A surface Ga atom (bonded to 4 O, and to O of the adsorbate; 2.3 Å below the adsorbate-free surface's top heavy atom) beside the adsorbed product of the step O-GaEt2* + H2O → O-GaEt(OH)* + C2H6 (earlier: GaEt3 binds at O-H and loses Et as C2H6) on amorphous InGaZnO4 with 6.9 OH groups/nm² (coverage 0.86 per nm²) was studied in PBEsol ΔSCF on r2SCAN+rVV10 geometries (remark: its lab check passed, but had no case like this; one small patch, and a learned potential made the glass; the surface is metastable, as it has a lower form; its calibration, in a metal, may not carry over; the product may have lower forms), where its Ga 2p3/2 core-level binding energy (CLBE, from the surface's pre-adsorption vacuum level, aligned to one measured peak) equals 1121.73 eV.

monoclinic Hf0.5Zr0.5O2, space group P21/c, with Sr on 6.25% and Nb on 12.5% of cation sites (stress-free, one quasi-random Hf13Zr13Nb4Sr2O64 cell) was studied in hybrid DFT (HSE06) (remark: not checked against measurements), where its theoretical band gap E_g (counting any defect levels) equals 4.59 eV.

Within r2SCAN+rVV10 on rev-vdW-DF2 geometries, an ordered monolayer of the amine C10H6F17N (R-NH2 → RNH2*, R = 1H,1H,2H,2H-perfluorodecyl) on bare CoSi2(111), ending in a Si-Co-Si trilayer (remark: not checked against measurements; a small difference, which magnifies errors) is found to have an incremental reaction energy per added molecule (2.34 → 2.73 nm⁻², negative if exothermic) of -1.4 eV and an incremental reaction energy per added molecule (2.73 → 3.28 nm⁻², negative if exothermic) of -0.8 eV.

Within RPBE//r2SCAN+rVV10, the reaction Sn* + 4 F* + HNMe2(g) → Sn vacancy + SnF3(NMe2)(g) + HF(g) at a top Sn atom (originally bonded to 5 O and 1 F) on rutile SnO2(110) fluorinated to a coverage of 9.3 F atoms/nm² (1.29 nm² cell) (remark: r2SCAN+rVV10 missed its lab check on which materials etch; sensitive to the slab's thickness) is found to have an overall ΔE per removed atom of 3.06 eV.

the dissociation of adsorbed RuCl4 into adsorbed RuCl3 and Cl on the Al/Ru-terminated RuAl(110) surface was studied in RPBE//rev-vdW-DF2 (remark: it probably has a faster way to split), where its barrier height from the adsorbed reactant to the transition state equals 0.50 eV and its TS energy vs. gas-phase reactant equals -3.55 eV.

Antimony at a substitutional site paired with the silicon self-interstitial in Si (elemental silicon) (net spin 0 μB at charge +1 and 1 μB at charge 0, in a metastable form at charge +1 and 0) was studied in DD-r2SCAN (remark: such barriers missed their lab check, and real ones can be far lower), where its Marcus barrier for conduction-band electron capture by the +1 charge state equals 0.18 eV and its Marcus barrier for hole capture in charge state 0 equals 2.07 eV.

A Hf atom (bonded to 4 Cl, and to O of the surface) of intact adsorbed HfCl4 on hydroxylated (0001) surface of wurtzite ZnO with 5.6 bridging OH groups per nm² (coverage 0.92 per nm²) was studied in HSE06 ΔSCF on r2SCAN+rVV10 geometries (remark: its lab check passed, but had no case like this; the slab has an unscreened polarization field; the slab's own field lowers the top's lines by roughly 0.2 eV against the substrate's; its calibration, in a metal, may not carry over; a bond of the surface opens; less sure, as electrons probably drifted into a level that the hole pulls down; less sure for a transition metal in a compound), where its Hf 4f7/2 core-level binding energy (CLBE, from the surface's pre-adsorption vacuum level, aligned to one measured peak) equals 20.18 eV.

Within r2SCAN+rVV10, the etch step (*Ge)(*GeH)2Ge(OCH3) + HF(g) → (*Ge)(*GeH)GeF(OCH3) + *GeH2 (HF breaking the Ge-Ge chain bond) on slab of Ge(110) whose top-layer atoms are each capped with one H (1.36 nm² cell) (remark: not checked against measurements) is found to have an adsorption energy ΔE_ads of the unreacted species (more negative = more strongly bound) of -0.51 eV, an energy change on forming the product from the separated reactants of 0.52 eV and a ΔE_r for the best of the sites examined (separated reactants to product) of 0.46 eV.

the reaction Sc(Me-amd)Cp2* → Sc(CH3NC(CH3)NCH2)Cp2* + H* on Sc/Si-terminated ScSi(010) (axes c < a < b) (Me-amd: N,N'-dimethylacetamidinate) was studied in r2SCAN+rVV10//rev-vdW-DF2 (remark: the same calculation in rev-vdW-DF2 missed its lab check; an adsorbate's ring lies on the surface, and has nearly left its metal; further bonds break past the saddle), where its barrier height from the adsorbed reactant to the transition state equals 1.14 eV.

Within r2SCAN+rVV10, the reaction O-H* + O-AlMe2* → (O)2AlMe* + CH4 (later ligand exchange; following O-H* + AlMe3 → O-AlMe2* + CH4; the grafted Al is bonded to one O and one OH of the surface) on α-cristobalite SiO2(101) surface with 4.9 single silanol groups/nm² (1.63 nm² cell) is found to have a theoretical pre-reaction bandgap of the thin slab with surface states included of 5.11 eV, a theoretical gap between the highest occupied and lowest unoccupied levels of the thin slab at the transition state (surface states included) of 5.59 eV and a theoretical E_LUMO − E_HOMO of the thin slab after the step (surface states counted, any volatile product removed) of 6.35 eV.

Within HSE06 on r2SCAN+rVV10 geometries, Ti-substituted Pbca ZrO2 (antipolar orthorhombic), Ti/(all cations) = 12.5% (clamped to the polar phase's (111) plane at 0% biaxial strain, in its own lowest orientation, one quasi-random Zr28Ti4O64 cell) (remark: not checked against measurements) is found to have a theoretical band gap E_g (counting any defect levels) of 4.55 eV.

A periodically ordered alloy containing 1 Os_W per 16 W lattice sites in W (wolfram) [Im-3m] (neutral W15Os cell of symmetry Pm-3m) was studied in RPBE, where its average cell edge a reduced to the host unit cell equals 3.189 Å.

A free-standing 1.32 nm diameter [001] nanowire of ZrSi2 [Cmcm] (30 atoms per repeat, as Zr10Si20) was studied in PBEsol + non-self-consistent spin-orbit coupling on rescaled r2SCAN geometries, where its density of states at the Fermi level equals 0.412 states/(eV atom).

Within hybrid DFT (HSE06), a Si vacancy near the interface of a HfO2/SiO2 stack on Si(110) (0.6 Å into the Si from interface 4, the lower (110) face of Si against SiO2, at a site bonded to 1 O + 3 Si) (remark: one site in one model; one charge is only metastable; the defect moves or rebonds away from this site; includes a wider rearrangement of the stack; not converged with the cell's size; this method missed its lab check) is found to have a thermodynamic transition level ε(+2/0) relative to the Si valence band maximum of -0.03 eV, a thermodynamic transition level (+2/0), energy below the conduction band minimum of Si of 1.16 eV, a thermodynamic charge-state transition energy (+2/0) measured from the valence band top of amorphous HfO2 of 2.55 eV, a depth of the (+2/0) defect level below the conduction band edge of amorphous HfO2 of 3.00 eV, a thermodynamic charge-state transition energy (+2/0) measured from the valence band top of amorphous SiO2 of 3.56 eV and a depth of the (+2/0) defect level below the conduction band edge of amorphous SiO2 of 3.91 eV.

Within HSE06 ΔSCF on r2SCAN geometries, Ta on Hf's site next to a vacancy of Hf in HfZrO4 [Pc] (polar orthorhombic phase, Hf and Zr in alternate (001) planes, charge -3, atom: O with 1 Ta at 1.97 Å and 2 Zr at 2.10 to 2.23 Å, 2.0 Å from the defect) (remark: such values missed their lab check) is found to have an O 1s XPS chemical shift vs. the equivalent site in the defect-free crystal of -0.87 eV and an O 1s core-level binding energy shift relative to the average over O sites in the perfect crystal of -0.63 eV.

Within hybrid DFT (HSE06), a vacancy of Mg in MgO [Fm-3m] (net spin 1 μB at charge -1 and 0 μB at charge -2) (remark: such energies were too low in their lab check) is found to have a vertical photoluminescence energy for electron capture at charge -1 of 4.12 eV and an E_opt (vertical), hole photoionization to the valence band from charge -1 of 2.42 eV.